antifluorite Be2C, +3% isotropic strain within the (001) plane by GW (G₀W₀@PBE) → calculated energy gap 1.5 eV
ordered Ga0.5Al0.5N (R-3m) by revPBE → m_e* 0.33 m_0
antifluorite Li2Se (Fm-3m), +1% uniaxial strain along [111] by DFT (PBE) → calculated energy gap 3.0 eV
MoPt2 (Immm) by DFT (PBEsol) → bulk modulus B_0 308 GPa